{"compound": "(001) TiNiSi-type LaPtSn surface", "system": "La termination above PtSn", "method": "r2SCAN", "work function Φ [eV]": 2.89}
{"compound": "(100) Ca5Pd2 surface", "space_group": "No. 15", "system": "Ca termination above Pd", "method": "r2SCAN", "work function Φ [eV]": 2.63}
{"compound": "(0001) Nb5Si3B surface", "space_group": "No. 193", "system": "Nb3Si3 termination above Nb2B", "method": "r2SCAN", "work function Φ [eV]": 4.20}
{"compound": "NbRu", "space_group": "P4/mmm", "system": "(100) surface, ending in half a plane of Ru over Nb", "method": "r2SCAN", "work function Φ [eV]": 3.97}
{"compound": "(100) MnTaV2O8 surface", "space_group": "No. 65", "system": "2 O termination above MnTaV2O4", "method": "r2SCAN", "work function Φ [eV]": 6.23}
{"compound": "(100) Y3ScAg4 surface", "space_group": "No. 123", "system": "half a plane of Ag termination above Y3Sc", "method": "r2SCAN", "work function Φ [eV]": 3.80}
{"compound": "(001) Sr2MgPt4Sn3 surface", "space_group": "No. 115", "system": "Sn termination above 2 Pt", "method": "r2SCAN", "work function Φ [eV]": 4.31}
{"compound": "TaWB", "space_group": "Cmcm", "system": "(001) surface, ending in half a plane of TaWB over TaWB", "method": "r2SCAN", "work function Φ [eV]": 3.99}
{"compound": "BaSrNi4Ge2", "space_group": "P-6m2", "system": "(10-11) surface, ending in Ge over Ni", "method": "r2SCAN", "work function Φ [eV]": 3.74}
{"compound": "BaPtGa", "space_group": "P213", "system": "(100) surface, ending in BaGa over Pt", "method": "r2SCAN", "work function Φ [eV]": 2.68}
{"compound": "(10-11) Nb7S8 surface", "space_group": "No. 156", "system": "S termination above Nb3S", "method": "r2SCAN", "work function Φ [eV]": 3.69}
{"compound": "Pt2CuIn", "space_group": "P4/mmm", "system": "(100) surface, ending in PtIn over PtCu", "method": "r2SCAN", "work function Φ [eV]": 4.40}